First-principles data

monoclinic Sc₃GaN₄ (C2/c) was studied in r²SCAN, where its mean Ga–neighbor distance (6 nearest neighbors) equals 2.201 Å.